Simulation summary

Calculations on Sn4CuAu2 (space group C2/m) ((010) plane strained biaxially by +3%) with r²SCAN (remark: doubtful) yield an energy relative to the unstrained cell of 11.74 meV/atom.